First-principles data

silicon interstitial close to the SiO2/Si3N4 interface, 6.6 Å deep into amorphous Si3N4 (interface 2), Q = +4 bonded to 4 N, Q = -2 bonded to 1 H + 2 N + 1 Si
functional: DFT-r2SCAN
remark: one site in one model; includes a wider rearrangement of the stack; the defect moves or rebonds away from this site; not converged with the cell's size; its depth differs with its charge; the same calculation in HSE06 missed its lab check
0/-2 trap level above the valence band edge of amorphous Si3N4: 2.54 eV